Computed values

[LDA] C6H14P4O4Te2 (#2), +2.4% biaxial strain in the (001) plane: CBM effective mass = 0.98 m_0
[HSE06] Mg4CdHgSe6 (#1): CBM effective mass = 0.19 m_0
[SCAN] Cs2PbCl2At2 (I4/mmm): CBM effective mass = 0.33 m_0
[r2SCAN] SrMgYTaO6 (F-43m), on the lattice of BaMgYTaO6: CBM effective mass = 0.93 m_0
[rev-vdW-DF2] As2S3 (#62), on the lattice of Sb2S3: CBM effective mass = 0.36 m_0
[HSE06] InBiSe2 (#160), +1.5% uniaxial strain along [1-100]: CBM effective mass = 0.23 m_0
[r2SCAN] Al2In6P2Sb5As (#8): CBM effective mass = 0.05 m_0
[PBEsol] Cs2HAuI6 (#139): CBM effective mass = 0.55 m_0
[r2SCAN] BaCu2O2 (I41/amd): CBM effective mass = 0.37 m_0
[r2SCAN] Sr2SiH8 (C2/m): CBM effective mass = 0.60 m_0
[HSE06+D3] HgInTeI (#156), -1.6% biaxial strain in the (0001) plane: CBM effective mass = 0.15 m_0
[HSE06+D3] Sn6H16O4P2 (P-1), +0.75% biaxial strain in the (100) plane: CBM effective mass = 0.59 m_0
[r2SCAN] BaScCuSe3 (#63), +3% uniaxial strain along [100], other dimensions held: CBM effective mass = 0.71 m_0
[HSE06] 4H-SiC (P63mc), +1.5% shear strain between [1-100] and [11-20]: CBM effective mass = 0.35 m_0; vs experimental value: unstrained SiC (4H, P63mc): electron mass 0.36 m_e (300 K)
[optB86b-vdW] 3R-CuInO2: CBM effective mass = 0.49 m_0
[LDA] LuGaO3 (#74): CBM effective mass = 0.39 m_0